Within HSE06 hybrid DFT, Mn_Si in diamond cubic Si (charge +1, spin 1, about Td symmetry, nucleus: Si with 3 Si at 2.35 Å and 1 Mn at 2.49 Å, 2.49 Å from the atom with the most spin, mean of 4 alike) (remark: may be spin-contaminated) is found to have a net spin on the atom (in its Voronoi cell) of -0.263 electrons, a net s spin on the atom (in its PAW sphere) of -0.015 electrons, a net p spin on the atom (in its PAW sphere) of -0.122 electrons and a net d spin on the atom (in its PAW sphere) of 0.001 electrons.